First-principles data

Calculations on the model's 68 O atoms bonded to two Si in the amorphous SiO2 in a stack of Si<sub>0.75</sub>Ge<sub>0.25</sub>(001)/SiO<sub>2</sub> heterostructure with the Si<sub>0.75</sub>Ge<sub>0.25</sub> epitaxially strained to Si with PBEsol on HSE06 geometries (remark: atoms' shifts narrowly missed their lab check; one small model of the interface; the alloy is an ordered stand-in) yield a mean initial-state O 1s binding energy shift relative to the average in the amorphous SiO<sub>2</sub> interior of 0.04 eV, a minimum O 1s binding energy shift without final-state screening, measured from the average line inside the amorphous SiO<sub>2</sub> of -0.26 eV and an upper end of the range of initial-state O 1s binding-energy shifts from the average line inside the a-SiO<sub>2</sub> of 0.36 eV.
With HISS, we obtain for the complex formed by a substitutional gallium impurity at the silicon site and a vacant carbon site (GaSi–VC) in 4H-SiC (on the hexagonal site of Si and the quasi-cubic site of C, magnetic moment 1 μB at charge 0 and 0 μB at charge -1, metastable configuration at charge 0) (remark: a lower electronic state was found; such values missed their lab check) a vertical photoluminescence energy for electron capture at charge 0 of 0.17 eV, a Franck-Condon photoionization energy for electron release from charge -1 of 1.56 eV, a vertical emission energy for radiative hole capture at charge state -1 of 2.13 eV and a vertical excitation energy from the VBM to the defect level, initial charge state 0 of 3.51 eV.
Calculations on polar orthorhombic (Pca21) ZrO2 with Ba on 6.25% of the cation sites and compensating vacancies on 3.12% of the O sites ((001) film at +2% biaxial strain, one quasi-random Zr30Ba2O62 cell, single domain, axis 1 the long one and 3 along the polarization as counted from fluorite) with DFT (LDA) (remark: not checked against measurements) yield an elastic stiffness C<sub>11</sub> of 277 GPa, an elastic stiffness C<sub>22</sub> of 300 GPa, an elastic stiffness C<sub>33</sub> of 294 GPa, an elastic stiffness C<sub>23</sub> of 90 GPa, an elastic stiffness C<sub>13</sub> of 85 GPa and an elastic stiffness C<sub>12</sub> of 86 GPa.
Calculations on Zr on Ge's site in alpha-quartz GeO2 (P3121) with DFT-HSE06 yield a Zr–O nearest-neighbour bond length for charge +2 of 1.87 Å, a distance of the Zr atom from the lattice site, charge +2 of 1.42 Å, a Zr–O nearest-neighbour bond length for charge 0 of 1.94 Å and a distance of the Zr atom from the lattice site, charge 0 of 0.13 Å.